DFT results

At the ωB97X-D3(BJ) level, gaseous MoCpH(CO)2⁻ (doublet, anion of: dicarbonyl(cyclopentadienyl)hydridomolybdenum) shows a θ_min(C–Mo–H) of 90 degrees, a largest angle subtended at Mo by C and H of 95 degrees and a ∠(Cp_cent–Mo–H) of 120 degrees.